formula	space group	system	theory	calculated electronic band gap [eV]	experiment
InS	R3m	-	DD-r²SCANH	2.06	InS (orthorhombic, Pnnm): band gap 1.9 eV
V6AlZn	Pm-3	-	AM05	0.00	-
Ag2BaS2	I41/amd, tetragonal	-	MVS	2.69	-
ordered W0.5Mo0.5Ru3	P-6m2, hexagonal	-	PBEsol+DMFT	0.00	-
Cu2ZrP2	P-3m1	-	TPSS	0.00	-
Cd3Zn2Se2Te3	R3m	+1.5% biaxial strain in the (0001) plane	M06-SX	1.27	-
Mo4Rh	R-3m	-	HSE06	0.00	Mo0.8Rh0.2 (alloy): band gap 0 eV (a metal, no gap)
ordered Ge0.5Si3.5C	R3m, rhombohedral	(0001) in-plane biaxial strain of -2%	PBEsol	0.00	-
AlAsBiIn	P2221, orthorhombic	-	r²SCAN+D3(BJ)	0.00	-
GeSiO4	Cmmm	on the lattice of SnSiO4	PBEsol	1.14	-
CrNi2	Cmcm	-	r2SCAN	0.00	-
antifluorite sodium selenide	Fm-3m, cubic	-	LDA	1.97	-